Simulation summary

r²SCAN predicts that FeOCl [Pmmn] has an elastic constant C44 of 4.7 GPa and an elastic constant C66 of 54.6 GPa.

r²SCAN gives forsterite (Mg$_{2}$SiO$_{4}$) [Pnma] an elastic constant C44 of 85.4 GPa and an elastic constant C66 of 71.0 GPa.